Crystal, Case, Functional, Remark, ¹⁷O quadrupolar coupling constant C_Q [MHz]
melt-quenched amorphous InGaZnO4 (quench rate 3 K/ps), "O atom (bonded to 1 In, 1 Ga and 1 Zn; 2.47 Å from the defect) at an O vacancy holding one H (charge -1; as H on metal; the missing O was bonded to 1 In, 1 Ga and 2 Zn; nearest metals Ga at 1.7 Å, Zn at 1.9 Å, In at 2.4 Å, Zn at 2.5 Å and Ga at 3.5 Å)", HSE06 on r2SCAN geometries, "such values missed their lab check; a learned potential made the glass; it may ionize in a larger cell; metals trap two of the electrons, and in HSE06 such forms are almost never as stable as charge +1", 5.82